Compound; Symmetry; Case; Method; Remark; Result
hydroxylated (101) face of α-cristobalite SiO2 with 4.9 OH nm⁻² present as single silanols; -; "band of the Hf-O stretch of OH bonded to Hf (the highest in wavenumber of 3 such; one mode per cell) at the reacting site after the step O-Hf(C5H5)(OH)2* + H2O → O-Hf(OH)3* + CpH (earlier: HfCp(NMe2)3 binds at O-H and loses NMe2 as HNMe2, then H2O replaces the grafted group's NMe2 with OH, releasing HNMe2 (twice)), 1.6 nm² surface cell"; r2SCAN+rVV10; the product may have lower forms; "mean length of the stretching bonds 1.909 Å; Cartesian force constant between the bond's two atoms (along the bond) 25.6 eV/Å²"
C; Fd-3m; Mg on C's site, net spin 1 μB at charge -1 and 0 μB at charge -2; r2SCAN; this method missed its lab check; "transition level above valence band (-1/-2) 2.52 eV; transition level below conduction band (-1/-2) 1.84 eV"
clean (100) surface of MgO; -; B atom (bonded to 3 F, and to O of the surface) of intact adsorbed BF3, surface coverage 0.71 nm⁻²; HSE06 ΔSCF on r2SCAN+rVV10 geometries; not checked against measurements; core-level B 1s binding-energy shift (relative to B bonded to 3 F in gaseous BF3) -4.27 eV
diamond cubic elemental silicon; -; native silicon interstitial (Si_{i}), overall spin moment 0 μB when the defect charge is 0, 1 μB when it is -1; r2SCAN; "one charge would lose its carrier to a band; such barriers missed their lab check, and real ones can be far lower"; "classical capture barrier from the configuration-coordinate curves (electron capture at charge 0) 0.02 eV; Marcus capture barrier (electron capture at charge 0) 0.02 eV"
free-standing (112) slab of tetragonal (P42/nmc) Hf0.5Zr0.5O2 with 8 cation layers; -; indices based on a 3.6 × 3.6 × 5.2 Å unit cell, alternating Hf/Zr layers, 3 extra O (peroxo) per 37 Å² on each side; LDA on r2SCAN+rVV10 geometries; not checked against measurements; magnitude of the difference between its faces' vacuum levels 0.17 eV
alpha-aluminum(III) oxide; -; manganese in an interstitial position (Mn_{i}), orientation-averaged, defect charge +3, spin moment 2 μB, neglecting scattering by free electrons and holes; HSE06 (partly with r2SCAN force constants) + T-matrix and Boltzmann transport; "the same calculation in r2SCAN missed its lab check on dopants that give free carriers; the defect's scattering is probably a little low; leaves out scattering by the defect's spin or reorientation"; "lattice thermal conductivity at 300 K (1e17 defects/cm³) 37.3 W/(m K); lattice thermal conductivity at 300 K (1e18 defects/cm³) 37.2 W/(m K); lattice thermal conductivity at 300 K (1e19 defects/cm³) 35.7 W/(m K); lattice thermal conductivity at 300 K (1e20 defects/cm³) 27.2 W/(m K); lattice thermal conductivity at 300 K (1e21 defects/cm³) 13.5 W/(m K)"
*CH3CNCH2 decomposition to *CH3CN + *CH2 over the Ni/Si-terminated (010) facet of NiSi (lattice constants b < a < c); -; -; r2SCAN+rVV10//rev-vdW-DF2; not checked against measurements; reaction energy (each species adsorbed separately) -0.59 eV
monoclinic HfO2(-111), initially bare, with O replaced by 2 Cl at 0.8 per nm²; -; recoil ejection of HfCl from the surface, outward-normal kick to the whole HfCl group incl. shared ligands, 5 Hf-O, 1 Hf-Cl and 1 Cl-Hf bonds to the surface, Hf 1.77 Å below the highest atom, 1.31 nm² cell, 0 K; r2SCAN molecular dynamics; not checked against measurements; "outward kinetic energy left to the HfCl2O once it has escaped (estimated after a recoil of 23.25 eV) 2.38 eV; outward kinetic energy left to the HfCl2O once it has escaped (estimated after a recoil of 26.03 eV) 3.80 eV; outward kinetic energy left to the HfCl2 once it has escaped (estimated after a recoil of 30.3 eV) 6.00 eV"
(Sc, P)-codoped t-HfO2 (P42/nmc) with dopants on 9.38% and 9.38% of cation sites, respectively; -; zero stress, one Hf26Sc3P3O64 special quasirandom structure (SQS); LDA; "the same calculation in r2SCAN+rVV10 missed its lab check; the tetragonal cell is distorted, and is tetragonal only on average"; energy relative to the polar Pca21 phase -127.5 meV per formula unit
reaction Al(CH3CH(CH2)CH3)(EtCp)* → Al(EtCp)* + CH3CH(CH2)CH3* on Al-terminated NiAl(100); -; -; harmonic transition-state theory on optB88-vdW//rev-vdW-DF2; "the same calculation in rev-vdW-DF2 missed its lab check on barriers; an adsorbate's ring lies on the surface, and has nearly left its metal"; "log10 of the forward rate constant in s⁻¹ (200 °C) 5.1; log10 of the forward rate constant in s⁻¹ (300 °C) 6.4; log10 of the forward rate constant in s⁻¹ (400 °C) 7.3; log10 of the backward rate constant in s⁻¹ (300 °C, per site at unit coverages) 3.7"
hexagonal germanium(IV) oxide; -; fluorine incorporated on the oxygen sublattice paired with aluminum incorporated on the germanium sublattice (F_{O}–Al_{Ge}), charge +1, spin 1/2, about C1 symmetry, nucleus: Ge with 4 O at 1.73 to 1.74 Å, 3.54 Å from the atom with the most spin; HSE06; "HSE06, which gave the structure, may spread the hole too far; the isotropic part lacks core polarization"; "isotropic ⁷³Ge hyperfine coupling a 1.34 MHz; axial ⁷³Ge hyperfine coupling b (A∥ = a + 2b) -0.06 MHz"
amorphous GeSe2; -; one He atom; transition-state theory on PBE0-D3(BJ) on r2SCAN+rVV10 geometries; "not checked against measurements; a learned potential made the glass; uncertain by an order of magnitude or more; a real film may be far more permeable"; "log10 of the permeability in mol/(m s Pa) (dilute gas, 25 °C, median over 5 cells) -17.8; log10 of the permeability in mol/(m s Pa) (dilute gas, 200 °C, median over 5 cells) -16.1; log10 of the permeability in mol/(m s Pa) (dilute gas, 400 °C, median over 5 cells) -15.1"
monoclinic ZrO2; P21/c; S migration by the interstitial mechanism, path: the lowest for long-range travel within one plane, charge +2; HSE06; "a rival form or path lies close; not checked against measurements"; "migration volume (positive if pressure raises the barrier) 11.5 Å³; slope of the migration barrier with tensile biaxial strain in the (001) plane -54 meV/%; slope of the migration barrier with tensile strain under uniaxial stress along [100] 27 meV/%"
β-Ga2O3; C2/m; Ag on Ga's site, charge -1, spin 1/2, on the Ga site with 6 O at a mean 2.00 Å, about C1 symmetry, nucleus: O with 3 Ga at 1.85 to 2.04 Å and 1 Ag at 2.25 Å, 2.25 Å from the atom with the most spin; PBEsol on HSE06 geometries; -; "isotropic ¹⁷O hyperfine coupling a -32.9 MHz; axial ¹⁷O hyperfine coupling b (A∥ = a + 2b) -14.2 MHz; quadrupole coupling eQVzz/h of ¹⁷O -2.67 MHz; net spin on the atom (in its Voronoi cell) 0.087 electrons"
MgZn7Se8; F-43m; Sn on Zn's site, an ordered alloy, on the 4b site with 4 Se neighbours at a mean 2.47 Å; r2SCAN with HSE06 band edges; a further charge may be stable; "highest stable charge 2 e; lowest stable charge 0.00 e"
La2Si2O7 with an amorphous structure; -; reaction La-O + CH3OH → La-OCH3 + H-O of one molecule with one La-O bond, one scissile bond of 2.36 Å picked for a low-energy TS, attacked La centre bearing 6 O, departing O bearing 1 Si and 2 La at 101° and 165° to the scissile bond; transition-state theory on r2SCAN+rVV10; "not checked against measurements; a learned potential made the glass; other bonds change too; no tunnelling or back reaction"; "log10 of the prefactor in s⁻¹ (including the zero-point term, 25 °C) 13.4; log10 of the prefactor in s⁻¹ (including the zero-point term, 400 °C) 12.8; log10 of the prefactor in s⁻¹ (including the zero-point term, 900 °C) 12.7"
gaseous HfEt(NMe2)2; -; name: bis(dimethylamido)(ethyl)hafnium; binary-encounter-Bethe (BEB) theory on G0W0 levels//ωB97X-D3(BJ); not checked against measurements; "total electron-impact ionization cross section at 50 eV 28.9 Å²; total electron-impact ionization cross section at 70 eV 30.0 Å²; total electron-impact ionization cross section at 100 eV 28.8 Å²; total electron-impact ionization cross section at 200 eV 22.4 Å²; total electron-impact ionization cross section at 500 eV 13.0 Å²; total electron-impact ionization cross section at 1000 eV 7.84 Å²"
reaction Hf(N(CH3)2)4(g) + SiH4(g) → HfSi(s) + 4 CH3NCH2(g) + 4 H2(g); -; -; RPBE//rev-vdW-DF2; this method missed its lab check, putting depositions too far uphill; "electronic reaction energy 4.18 eV; reaction free energy with each gas at 1 bar (200 °C) -0.33 eV; reaction free energy with each gas at 1 bar (300 °C) -1.11 eV; reaction free energy with each gas at 1 bar (400 °C) -1.91 eV"
reaction of the HfO2 model cluster Hf(OH)3-OHf(OH)3 with two molecules of HF in water that breaks the Hf–O bond; -; 3 extra explicit H2O, [etchant] = 1 M (pre-associated), not the lowest path found, metal first coordinates the incoming group; PBE0-D3(BJ)/SMD//B3LYP-D4; "this method missed its lab check; the metal has fewer neighbors than in many solids, so may react far more easily than its film; the metal may hold too few waters; ωB97M-V's barriers on metals are below measured ones; forms with a further bridge, which can be much lower, were left out"; Gibbs energy barrier at 25 °C (largest rise from the reactants or any minimum reached first) 53.7 kJ/mol
Co monomer at a close-packed step on Ta(110); -; -; transition-state theory on r2SCAN+rVV10 with PBEsol's prefactor; "this method missed its lab check on barriers; functionals disagree on its spin; the slab's magnetism may be an artefact; the prefactor is assumed, and may be tenfold off"; "rate per path of descending the step by exchange (25 °C) 6.2 s⁻¹; rate per path of descending the step by exchange (100 °C) 1300 s⁻¹; rate per path of descending the step by exchange (250 °C) 570000 s⁻¹; rate per path of descending the step by exchange (400 °C) 1.7e+07 s⁻¹"
hexagonal tantalum disilicide; P6222; vacancy-assisted osmium migration, Ta-site substitutional–vacancy pair, vacancy also on the Ta site; PBEsol on r2SCAN geometries; "not checked against measurements; an upper bound; activation energies built on it missed their lab check"; "migration barrier (in all three dimensions) 5.90 eV; top of the highest hop in which the guest moves (above the lowest guest-vacancy pair) 4.74 eV"
the reaction Al(CH3)ClF* → Al(CH3)Cl* + F* on Al-terminated D023-ZrAl3(110); -; -; r2SCAN+rVV10//rev-vdW-DF2; the same calculation in rev-vdW-DF2 missed its lab check; "activation barrier from the adsorbed reactant 0.58 eV; energy of the transition state relative to the gas-phase reactant -1.60 eV"
Y(NCO)2⁺ + NCO⁻ channel in the electron-impact ion-pair dissociation of gas-phase Y(NCO)3; -; -; r2SCAN-D4//ωB97X-D3(BJ); not checked against measurements; thermochemical threshold energy at 0 K 8.11 eV
HfSiO4 with an amorphous structure; -; reaction Si-O + HCl → Si-Cl + H-O of one molecule with one Si-O bond, at one 1.61 Å bond chosen for a low-energy saddle point, where the Si under attack has 4 O neighbours and the leaving O has 1 Si and 1 Hf, its other bond lying at 109° to this one; PBE0-D3(BJ) on r2SCAN+rVV10 geometries; "the same calculation in r2SCAN+rVV10 missed its lab check on reaction energies; a learned potential made the glass; other bonds change too; the search is unsure in glasses with a metal; the molecule splits at another bond first; the attacked bond doesn't fully break"; reaction energy (from the free gas and the empty glass, negative if favourable) -0.02 eV
the second intermediate in the aqueous cleavage of the Si-N bond of Si(CH3)(OH)2-NHSiH3 (a cluster model of SiCN) by F⁻ with NH4⁺; -; "3 further explicit waters, etchant at 1 mol/L, its parts already together, associative path; at this point: adduct"; B3LYP-D4/C-PCM; -; "Si-N distance (bond to the leaving group) 2.079 Å; Si-F distance (new bond) 1.718 Å; angle between the new bond and the bond to the leaving group 175 degrees"
SiGe (space group F-43m) doped with 3.7×10²⁰ cm⁻³ Se occupying 1.56% of the Ge sublattice; -; chemically ordered alloy, periodic neutral impurities, r2SCAN lattice of the undoped host, spin-orbit coupling neglected; HSE06 on r2SCAN geometries; "not checked against measurements; its carriers are neither clearly free nor bound"; "band velocity relative to the undoped band's (corrected for the array's band folding, conduction band, at the level that one electron per dopant would reach) 0.96; spectral weight kept by the unfolded band (conduction band, at the level that one electron per dopant would reach) 73 %; share of the band on Se (conduction band, at the level that one electron per dopant would reach) 2.3 %; share of the band on the replaced atom before doping (conduction band, at the level that one electron per dopant would reach) 0.8 %"
β-phase Si3N4(0001) at coverages of 6.0 NH2 nm⁻² and 6.0 NH nm⁻²; -; "reaction N-SiI3* + NH3 → N-SiI2(NH2)* + HI (co-reactant's ligand exchange; following N-H* + SiI4 → N-SiI3* + HI; the grafted Si is bonded to one NH of the surface), cell area 1.50 nm²"; r2SCAN+rVV10; -; length of the new Si-N bond in the product 1.69 Å
Ru(CO)5 on RuAl(100) with Al termination and an H precoverage of 16.1 per nm²; -; supercell area of 1.61 nm²; rev-vdW-DF2; this method missed its lab check on clean surfaces; "adsorption energy (negative if bound) -2.64 eV; change in adsorption energy from the clean surface (positive if weaker) -0.46 eV"
gallium zinc oxide (amorphous, 1 Ga per 1 Zn); -; "O atom (bonded to 1 Ga and 3 Zn; 3.78 Å from the defect) at an O vacancy holding two H (charge +2; as one H on metal and a hydroxyl; the missing O was bonded to 2 Ga and 1 Zn; nearest metals Ga at 1.8 Å, Zn at 2.2 Å, Ga at 2.9 Å, Zn at 3.1 Å and Ga at 3.2 Å)"; r2SCAN; "such values missed their lab check; a learned potential made the glass"; "quadrupole coupling C_Q of ¹⁷O -1.60 MHz; field-gradient asymmetry η 0.31"
excess argon atom in a-Ta2N; -; mean over cells, most stable site half filled in equilibrium with ideal Ar gas; r2SCAN; "not checked against measurements; the glass itself settled at a site, which makes this unsure; a most stable site has a host atom moved to another place, and a lower one may have been missed; a site's energy may be too low, if the glass itself settled; a learned potential made the glass"; "log10 of the gas pressure in bar (25 °C) 65.1; log10 of the gas pressure in bar (100 °C) 53.3; log10 of the gas pressure in bar (400 °C) 32.4"
gaseous SbH2(vinyl); -; name: dihydrido(vinyl)antimony; G0W0@ωB97X-D3(BJ)//ωB97X-D3(BJ); not checked against measurements; "binding energy of occupied level 8 (counted from the highest, with levels of like energy grouped) 19.4 eV; binding energy of occupied level 9 (counted from the highest, with levels of like energy grouped) 24.4 eV"
shorted Hf0.5Zr0.5O2-based FeCAP (Pca21 phase, (001) orientation) with CoSi2(001) electrodes terminated by silicon; -; 8 cation planes thick, ordered alloy, fluorite-type CoSi2 strained to fit the film, abrupt single-domain model, polarization counted from cubic fluorite, with 1/2 F added for each outermost cation at its top interface, polarized away from the top interface; RPBE on r2SCAN+rVV10 geometries; "not checked against measurements; the electrode is strained by up to 5.1%; an electrode reconstructed"; shift of the top interface's electron barrier from the stoichiometric interface's -0.01 eV